Calculated properties

hexagonal LiAg<sub>3</sub> in P6<sub>3</sub>/mmc, #194, neutral lithium vacancy (VLi), (0001) biaxial strain ε = +3%, 24-atom cell, Ag-rich limit by DFT (r2SCAN) (remark: doubtful: it includes the strain energy of another functional's geometry) -> defect formation energy 0.9 eV
GeSi2N4 in P21/m, neutral N vacancy (site 3 of 4), 28-atom cell, from the pure elements by PET-OMat-S (machine-learned potential) -> defect formation energy 4.0 eV
SC16 GaAs in Pa-3, neutral Ga vacancy, 32-atom cell, Ga-rich by PET-MAD-S 1.6 (machine-learned potential) -> defect formation energy 2.3 eV
tetragonal BaRu<sub>2</sub>P<sub>2</sub> in I4/mmm, #139, neutral boron interstitial (B<sub>i</sub>), 25-atom simulation cell, with respect to the elemental phases by PET-OMat-S (machine-learned potential) -> defect formation energy 1.4 eV
4H-germanium in P6<sub>3</sub>/mmc, #194, neutral germanium vacancy (VGe) (site 2 of 2), 32-atom simulation cell, with respect to the elemental phases by DFT (PBEsol) (remark: doubtful: it includes the strain energy of another functional's geometry) -> defect formation energy 2.4 eV
rhombohedral HfZrCN in R3m, #160, neutral zirconium vacancy (VZr), 28-atom simulation cell, with respect to the elemental phases by DFT (PBE) -> defect formation energy 5.1 eV
monoclinic ordered Ge<sub>0.25</sub>Si<sub>0.75</sub> in C2, #5, neutral silicon vacancy (VSi) (next to 4 Si), Si-rich limit, 24-atom supercell by DFT (PBEsol) -> defect formation energy 2.8 eV
Cr<sub>3</sub>AlO<sub>4</sub>Cl<sub>4</sub>, neutral chromium vacancy (VCr) (6-fold site) in a sheet, 24-atom simulation cell, with respect to the elemental phases by DFT (PBE) (remark: doubtful: it includes the strain energy of another functional's geometry) -> defect formation energy 4.7 eV
Ga2Al2P3As in Pm, neutral Al-on-Ga antisite (site 4 of 4), 32-atom cell, from the pure elements by PBE+D3 (remark: doubtful: it includes the strain energy of another functional's geometry) -> defect formation energy -0.3 eV
In2GaAlSb4 in P1, neutral Sb vacancy (next to 1 Al, 2 Ga and 1 In), 32-atom cell, from the pure elements by r2SCAN+D3(BJ)-ATM (remark: doubtful: it includes the strain energy of another functional's geometry) -> defect formation energy 3.2 eV
rhombohedral GeSb<sub>2</sub>Te<sub>4</sub> (GST124) in R-3m, #166, neutral tellurium antisite on the germanium site (TeGe), 28-atom simulation cell, with respect to the elemental phases by DFT (PBE) -> defect formation energy 0.2 eV
monoclinic ordered Ge<sub>0.5</sub>Si<sub>2.5</sub>N<sub>4</sub> in Pm, #6, neutral nitrogen vacancy (VN) (site 2 of 8), 28-atom simulation cell, with respect to the elemental phases by optB88-vdW (remark: doubtful: it includes the strain energy of another functional's geometry) -> defect formation energy 5.4 eV